Simulation summary

lanthanum rhodium germanide LaRhGe3 (I4mm), (100) facet, film thickness 6.6 Å; r²SCAN; surface energy γ 1.03 J m⁻²